First-principles data

formula	space group	theory	ρ [g/cc]	formation energy ΔEcp relative to the most competing phases [meV/atom]	cohesive energy [eV per atom]	DOS(EF) [per eV per atom]
AgZr2B2	P6_3/mmc, hexagonal	DFT (r2SCAN)	7.11	98	5.92	0.50